| Formula | Symmetry | System | Theory | Result |
|---|---|---|---|---|
| W$_{6}$Mo (110) | C2/m, monoclinic | 8.7 Å thick film | r2SCAN meta-GGA | mean distance to the nearest neighbour 2.627 Å; distance between the film's outermost nuclei 7.710 Å; shortest distance between two atoms 2.531 Å |
| Ca$_{2}$Pd$_{2}$Ga | C2/c, monoclinic | - | MACE-MPA-0 (machine-learned potential) | formation energy -0.78 eV per atom |
| YFeGe | I4/mmm, tetragonal | - | DFT (PBEsol) | lattice constant a 4.010 Å; lattice constant c 13.29 Å; density 6.755 g/cm³; mean distance to the nearest neighbour 2.575 Å; shortest distance between two atoms 2.449 Å |
| Bi$_{2}$AsS$_{2}$ (010) | C2/m, monoclinic | 6.1 Å thick film | r2SCAN meta-GGA | ionization energy 5.17 eV |